DFT results

RhSi3P2 in P1 | r2SCAN shifted to the HSE06 gap | calculated optical absorption onset relative to Eg: 0.61 eV | E_onset (direct absorption, α = 10/μm): 1.78 eV | α at 589 nm (direct transitions only): 26 per μm | theoretical maximum power conversion efficiency of a 0.5 μm thick solar cell from direct absorption: 16.1 %
Ag4BiF7 in C2/m | r2SCAN+rVV10 shifted to the HSE06 gap | calculated optical absorption onset relative to Eg: 0.65 eV | E_onset (direct absorption, α = 10/μm): 4.00 eV | α at 589 nm (direct transitions only): 0.00 per μm | theoretical maximum power conversion efficiency of a 0.5 μm thick solar cell from direct absorption: 2.1 %
Ag4O2N2S in Pna2_1 | r2SCAN shifted to the HSE06 gap | calculated optical absorption onset relative to Eg: 0.73 eV | E_onset (direct absorption, α = 10/μm): 2.98 eV | α at 589 nm (direct transitions only): 0.20 per μm | theoretical maximum power conversion efficiency of a 0.5 μm thick solar cell from direct absorption: 11.0 %
K2PtTeSe in Imm2 | r2SCAN+rVV10 shifted to the HSE06 gap | calculated optical absorption onset relative to Eg: 0.78 eV | E_onset (direct absorption, α = 10/μm): 2.68 eV | α at 589 nm (direct transitions only): 0.00 per μm | theoretical maximum power conversion efficiency of a 0.5 μm thick solar cell from direct absorption: 8.3 %